Simulation summary

DFT-r2SCAN gives a (331)-oriented Hf2MoIn surface (space group Fm-3m) a surface energy of 1.99 J/m2.

DFT-r2SCAN predicts that the (221) surface of CaIn (space group Pm-3m) (remark: perhaps lowered by a distortion) has a surface energy of 0.78 J/m2.

DFT-r2SCAN gives a (100)-oriented Fe3Co4Si surface (space group I4/mmm) a surface energy of 2.48 J/m2.

DFT-r2SCAN gives a (01-12)-oriented ilmenite CdTiO3 surface (space group R-3) a surface energy of 1.05 J/m2.

DFT-r2SCAN predicts that a (111)-oriented Na2MnTiS4 surface (space group P2/m) has a surface energy of 0.33 J/m2.

DFT-r2SCAN predicts that a (11-23)-oriented ferroelectric LiNbO3 surface has a surface energy of 1.18 J/m2.

DFT-r2SCAN gives the (10-13) surface of TiPtAl (space group P63/mmc) a surface energy of 1.74 J/m2.

r2SCAN+D4 predicts that a (1-10)-oriented P4O7Se surface (space group P-1) has a surface energy of 0.14 J/m2.

DFT-r2SCAN gives the (102) surface of BaPd2InSn (space group P4/nmm) a surface energy of 0.81 J/m2.

DFT-r2SCAN predicts that a (11-23)-oriented Th3AsN3 surface (space group R-3) has a surface energy of 0.80 J/m2.

r2SCAN+rVV10 gives a (110)-oriented defect chalcopyrite CdGa2Te4 surface (remark: may be polar) a surface energy of 0.54 J/m2.

DFT-r2SCAN predicts that a (101)-oriented CaLaMgTaO6 surface (space group Pc) has a surface energy of 1.47 J/m2.

r2SCAN+rVV10 predicts that a (10-12)-oriented Sc4GeN3 surface (space group P6_3/mmc) has a surface energy of 2.05 J/m2.

r2SCAN+rVV10 predicts that a (001)-oriented CaMnC surface (space group P4/nmm) has a surface energy of 0.77 J/m2.

DFT-r2SCAN gives the (130) surface of Li2PbO3 (space group C2/c) a surface energy of 0.98 J/m2.

DFT-r2SCAN predicts that a (211)-oriented Fe13Pt3 surface (space group Amm2) has a surface energy of 2.31 J/m2.

DFT-r2SCAN gives a (100)-oriented RhSbAs surface (space group P2_1/c) (same orientation, cut at a different position) a surface energy of 1.19 J/m2.

DFT-r2SCAN gives the (001) surface of Hf4Ni3P8 (space group P-4m2) (no spin) a surface energy of 1.31 J/m2.

DFT-r2SCAN predicts that a (10-1)-oriented SrCa(O2)2 surface (space group C2) has a surface energy of 0.51 J/m2.

r2SCAN+rVV10 predicts that a (311)-oriented beta-GeTe surface has a surface energy of 0.41 J/m2.

DFT-r2SCAN predicts that a (001)-oriented Ba3Al2Ge2 surface (space group Immm) has a surface energy of 0.32 J/m2.

DFT-r2SCAN gives a (331)-oriented inverse Heusler Fe2CoSi surface a surface energy of 2.46 J/m2.

DFT-r2SCAN gives the (001) surface of Ba2ScO4 (space group I4/mmm) a surface energy of 0.52 J/m2.

DFT-r2SCAN predicts that a (101)-oriented ThMoC2 surface (space group Pnma) has a surface energy of 1.96 J/m2.

DFT-r2SCAN predicts that a (310)-oriented Fe4Pt surface (space group I4/m) has a surface energy of 2.26 J/m2.

DFT-r2SCAN predicts that the (211) surface of B2 MgAu (space group Pm-3m) has a surface energy of 1.03 J/m2.

r2SCAN+rVV10 predicts that the (210) surface of Pb3SiTe4 (space group Pm-3m) (remark: perhaps lowered by a distortion) has a surface energy of 0.32 J/m2.

DFT-r2SCAN predicts that a (10-1)-oriented Hf2CoIn surface (space group C2/m) (non-spin-polarized) has a surface energy of 1.72 J/m2.

DFT-r2SCAN gives the (11-20) surface of Sc6FeAs2 (space group P-62m) a surface energy of 1.11 J/m2.

DFT-r2SCAN gives a (11-22)-oriented HfMn3 surface (space group P3m1) a surface energy of 1.99 J/m2.

DFT-r2SCAN predicts that a (100)-oriented La2MgO4 surface (space group Cmce) has a surface energy of 1.06 J/m2.

r2SCAN+rVV10 gives a (011)-oriented SrInI3 surface (space group Cmcm) a surface energy of 0.21 J/m2.